Calculated properties

compound & symmetry & system & functional & result \\
\hline
Ni$_4$GaSn$_2$Sb & #139 & - & DFT-r2SCAN & enthalpy of formation 0.15 eV atom⁻¹ \\
ordered Ta$_{0.5}$Nb$_{0.5}$Pd$_2$ & #65 & - & HSEsol & calculated energy band gap 0.00 eV \\
Co2Pt2NiAl5 & Amm2 & -1.2% uniaxial strain along [010] & DFT-HSE06 & N(E) within ~0.2 eV of E$_F$ 0.200 states/eV per atom; DOS spin polarization near E$_F$ 12.73 % \\
carbon diselenide (CSe$_2$) & #136 & external pressure of 1 GPa & HSE06+D3 & ΔV/V$_0$ -18.33 % \\